Simulation summary

| Formula | Space group | System | Theory | Remark | Harmonic average of the effective mass of holes over crystal directions [m0] |
|---|---|---|---|---|---|
| C18H14O2S2 | P-1 | at 4 GPa | HSEsol | doubtful | 1.218 |
| C6H6IP | P2_1/m | at 1 GPa | rVV10 | - | 1.823 |
| CTe2 | P4_2/mnm | - | rVV10 | - | 0.400 |
| Rb2LaReN4 | I-4 | - | DFT (PBEsol) | doubtful | 2.528 |
| ZrMnIrGe | F-43m | - | LDA (VWN) | doubtful: the gap is so narrow that the bands may be inverted | 0.213 |
| CaCdNb4O12 | C2/m | uniaxially strained by -1.5% along [010], zero transverse strain | r2SCAN meta-GGA | doubtful | 1.415 |
| PbSrPBr | R3m | - | r2SCAN meta-GGA | - | 0.837 |
| Na2ZnSnSe4 | I-42m | at 2 GPa | DFT (PBEsol) | - | 0.547 |
| CaGe2Te3 | Immm | - | GLLB-SC | - | 0.136 |
| NiZnSi6N6 | Fm-3m | - | r2SCAN meta-GGA | - | 0.749 |
| C7H3IN4 | P2_1 | at 3 GPa | BEEF-vdW | doubtful | 1.120 |
| CO2 | R-3c | at 2 GPa | rVV10 | doubtful | 3.909 |
| CoRh3As4P4 | P1 | - | DFT (PBEsol) | - | 0.235 |
| Na2SrMnP2O8 | P-3m1 | - | DFT (PBEsol) | doubtful | 3.500 |
| Hf2PtSe6 | R-3 | - | r²SCAN+D3(BJ) | - | 0.353 |
| MgZn4S3Se2 | Imm2 | - | DFT (PBEsol) | - | 0.366 |